DFT results

At the HSE06-D3//r²SCAN+rVV10 level, N2O adsorbed on H-terminated Si(111), with one H on each top Si atom (molecularly adsorbed at 0.87 per nm²) (remark: not checked against measurements; at best metastable, as a reacted form is lower in r2SCAN+rVV10) shows an energy of adsorption, negative when adsorption is favorable of -0.16 eV. According to PBE0-D3(BJ)//ωB97X-D3(BJ), the reaction SbF2Cl(g) → SbF2(g) + Cl(g) (remark: not checked against measurements) has a ΔE_diss(0 K) of 3.61 eV.